DFT results

bare C54 TiSi$_{2}$(001) surface, reaction [C4H9S]* + HfCl4 → Cl* + [C4H9S]HfCl3 at a full inhibitor layer of butanethiol (bound by BuSH → C4H9S* + H*; 5.1 per nm²), surface cell area 1.57 nm² by r²SCAN+rVV10 (remark: not checked against measurements; other bonds change too; the slab has a lower form) → adsorbed-product state energy with respect to the isolated reactants 0.44 eV, reaction energy from the separated reactants to the separated products 1.00 eV
the reaction CO2* → CO* + O* on Ir(111) precovered with 5.8 CO per nm², 1.03 nm² cell by rev-vdW-DF2 (remark: not checked against measurements) → ΔE$_{rxn}$ (species adsorbed separately) -0.48 eV
amorphous Si$_{3}$N$_{4}$ with surface densities of 4.3 NH$_{2}$ and 4.3 NH per nm², reaction [C5H7O2]* + HfCl4 → Cl* + [C5H7O2]HfCl3 at a full inhibitor layer of acetylacetone (enol) (bound by Hacac + NH2* → C5H7O2* + NH3; 3.4 per nm²), less one molecule per cell,, surface cell area 1.16 nm² by r²SCAN+rVV10 (remark: not checked against measurements; its edge-sharing tetrahedra may be unusually reactive; one patch of a glass that a learned potential made; the separated products may be too high; the slab has a lower form) → reaction energy from the separated reactants to the separated products -0.30 eV
methylated amorphous SiO2 (a model of SiOCH), with 2.8 Si-CH3 and 1.4 OH per nm², carrying the product of C-H* + RuO4 → C-(RuO4·H)*, reaction RuO2(OH)(μ-O)* + H2 → (RuO2(OH)(μ-O)·H2)* (with its H-H bond parted), surface cell area 1.45 nm² by rev-vdW-DF2//r²SCAN+rVV10 (remark: not checked against measurements; one patch of a glass that a learned potential made; the slab may have a lower form) → reaction energy from the separated reactants to the adsorbed products, with the surface annealed -1.31 eV
elementary step CH$_{3}$CH$_{2}$OH* + * → CH$_{3}$CH$_{2}$O* + H* on Ru(0001) by rev-vdW-DF2 (remark: not checked against measurements) → ΔE$_{rxn}$ (species adsorbed separately) -0.75 eV
disordered RuO$_{2}$ layer on Ru(0001), with 3.8 OH per nm² (a model of ruthenium's native oxide), reaction MoF6 → MoF5* + F*, surface cell area 1.57 nm² by RPBE//r²SCAN+rVV10 (remark: not checked against measurements; a structure isn't fully relaxed; its electronic state is in doubt; one patch of a glass that a learned potential made) → adsorbed-product state energy with respect to the isolated reactants 0.55 eV
reaction MoCp(CO)2* → Mo(CO)2* + (Cp)* on Mo(321) by optB88-vdW//rev-vdW-DF2 (remark: this method puts whole depositions too far uphill) → ΔE$_{rxn}$ (species adsorbed separately) -0.48 eV
the reaction Ti(NH3)Cl2* → TiCl2* + NH3* on N/Ti-terminated TiN(100) by rev-vdW-DF2 (remark: this method puts whole depositions too far uphill) → ΔE$_{rxn}$ (species adsorbed separately) 0.06 eV
CH$_{2}$NH(ads) → CHNH(ads) + H(ads) on Al-terminated Al$_{3}$Ti(110) by rev-vdW-DF2 (remark: not checked against measurements) → ΔE$_{rxn}$ (species adsorbed separately) 0.26 eV
the reaction Al(N(CH3)2)(CH3)2* → Al(N(CH3)2)(CH3)* + CH3* on Al-terminated γ-TiAl(110) by RPBE//rev-vdW-DF2 (remark: this method puts whole depositions too far uphill) → ΔE$_{rxn}$ (species adsorbed separately) -0.26 eV
bare anatase TiO2(001), etch step F2(g) → F (on 1 O and 2 Ti) + F (on 1 Ti) (F2 breaking its F-F bond), 1.28 nm² cell by r²SCAN+rVV10 (remark: not checked against measurements) → energy of the product relative to the separated reactants -3.67 eV
stepped Si(001)-(2×1) with nonrebonded SB steps, H-terminated except at the reaction site, reaction CH3* + H* → CH4(g) (recombinative desorption) at two neighbouring atoms of a step's edge (Si-CH3 and Si-H), 4.73 nm² supercell by r²SCAN+rVV10 (remark: not checked against measurements; a state with two lone dangling bonds may have a lower, spin-polarized form; its electronic state is in doubt) → reaction energy with products at infinite separation 1.95 eV, E$_{rxn}$, adsorbed final state, no desorption 1.81 eV, desorption energy of the gaseous product 0.14 eV
reaction SiCl2SiCl3* → SiCl3* + SiCl2* on Si-terminated tetragonal MoSi2(112) precovered with 3.2 CH per nm², supercell area of 1.24 nm² by optB88-vdW//rev-vdW-DF2 (remark: not checked against measurements; the surface itself rearranges) → ΔE$_{rxn}$ (species adsorbed separately) -0.77 eV
surface reaction CH$_{3}$OH_ads → CH$_{2}$OH_ads + H_ads on IrAl(110), Al/Ir termination by optB88-vdW//rev-vdW-DF2 (remark: not checked against measurements) → ΔE$_{rxn}$ (species adsorbed separately) -0.21 eV
bare W(110) surface, reaction HfI4 → HfI3* + I* at a full inhibitor layer of acetylacetone (enol) (bound by Hacac → C5H7O2* + ½ H2; 2.7 per nm²), surface cell area 1.48 nm² by r²SCAN+rVV10 (remark: not checked against measurements) → adsorbed-product state energy with respect to the isolated reactants 0.25 eV
decomposition of surface-bound Ru(CO)$_{5}$ to surface-bound Ru(CO)$_{4}$ and CO on aluminum-terminated RuAl(100) by optB88-vdW//rev-vdW-DF2 (remark: this method puts whole depositions too far uphill) → ΔE$_{rxn}$ (species adsorbed separately) -0.45 eV
the reaction NH* + O* → OH* + N* on Al/Rh-terminated RhAl(110) by RPBE//rev-vdW-DF2 (remark: not checked against measurements) → ΔE$_{rxn}$ (species adsorbed separately) 1.09 eV
amorphous HfO$_{2}$ film surface with an areal OH density of 6.7/nm², reaction Hf(NEtMe)4 → HfC12H32N4(H)* (in which the surface's O-H bond parts, with what it took from the surface in brackets; Hf(NEtMe)4 = tetrakis(ethylmethylamido)hafnium) at a full inhibitor layer of bis(dimethylamino)dimethylsilane (bound by SiMe2(NMe2)2 + H* → SiC4H12N* + C2H7N; 1.7 per nm²), surface cell area 1.19 nm² by ωB97M-V//r²SCAN+rVV10 (remark: not checked against measurements; a product has no bond to the surface, and might desorb; one patch of a glass that a learned potential made) → adsorbed-product state energy with respect to the isolated reactants -0.98 eV
the reaction CHCHCHCCH* → CHCCHCHC* + H* on Cu(111) by RPBE//rev-vdW-DF2 (remark: not checked against measurements) → ΔE$_{rxn}$ (species adsorbed separately) 0.52 eV
amorphous Al$_{2}$O$_{3}$ film surface with an areal OH density of 7.2/nm², reaction [C4H12NSi]* + Mo(cht)(CO)3 → [C4H12NSi]Mo(cht)(CO)2* + CO (Mo(cht)(CO)3 = tricarbonyl(cycloheptatriene)molybdenum) at a full inhibitor layer of bis(dimethylamino)dimethylsilane (bound by SiMe2(NMe2)2 + H* → SiC4H12N* + C2H7N; 1.8 per nm²), surface cell area 1.11 nm² by HSE06-D3(BJ)//r²SCAN+rVV10 (remark: not checked against measurements; one patch of a glass that a learned potential made; the slab has a lower form) → adsorbed-product state energy with respect to the isolated reactants 0.81 eV, reaction energy from the separated reactants to the separated products 1.01 eV
PSG with a cation fraction P/(P + Si) of 1/9 (model Si$_{32}$P$_{4}$O$_{74}$), reaction Si-O + HBr → Si-Br + H-O of one molecule with one Si-O bond, attack on the Si of an SiO4 unit at one 1.63 Å bond chosen for a low saddle point, leaving O shared by 2 Si with a bridging angle of 127° by r²SCAN+rVV10 (remark: this method missed its lab check on reaction energies; the glass is a bond-switching model) → ΔE$_{rxn}$ (vs. free molecule + empty glass, negative = favourable) 0.26 eV
surface reaction AlClF_ads → AlCl_ads + F_ads on NiAl(110), Al/Ni termination by optB88-vdW//rev-vdW-DF2 (remark: this method puts whole depositions too far uphill) → ΔE$_{rxn}$ (species adsorbed separately) 0.77 eV
reaction Si$_{3}$H$_{8}$* + F* → SiH$_{3}$SiH$_{2}$SiH$_{2}$* + HF* on Si-terminated NbSi$_{2}$(10-12) by optB88-vdW//rev-vdW-DF2 (remark: not checked against measurements) → ΔE$_{rxn}$ (species adsorbed separately) 0.62 eV